First-principles data

low-density amorphous InGaZnO4 (4.75 g/cm³), Ga atom (bonded to 4 O at 1.83 to 1.87 Å), defect-free quenched configuration #3 by HSE06 on r²SCAN geometries (remark: such values missed their lab check; a learned potential made the glass) → nuclear quadrupole coupling constant C_Q of ⁷¹Ga -11.6 MHz